DFT results

Ir(111) on O-ended PtCoO2(0001) (delafossite structure) by r2SCAN+rVV10 => work of separation 3.10 J/m², work of adhesion (at most twice the metal's surface energy) 3.10 J/m², contact angle 86 degrees, spacing 2.01 Å